Calculated properties

crystal  symmetry  system  method  result
Al₃CoTi₂  #166  -  r²SCAN  density of states within about 0.2 eV of the Fermi energy 0.861 states/eV per atom
La2Te2S  R-3m  +3% biaxial strain in the (0001) plane  r2SCAN+D3(BJ)  mean atomic volume 36.5 Å³ per atom
ordered Ba₀.₂₅Sr₀.₇₅TiO₃  #38  -  rigid-ion Morse (force field)  mean atomic volume 12.3 Å³ per atom
Ni4BSi  P4/mmm  -  HSE  density of states within about 0.2 eV of the Fermi energy 0.155 states/eV per atom